DFT results

* hexagonal Gd<sub>2</sub>PdSi<sub>3</sub> [#191], Gd-155 Moessbauer spectrometry: DFT (r2SCAN) average Mössbauer isomer shift (IS) referenced to a source in a matrix of SmPd<sub>3</sub> 0.55 mm/s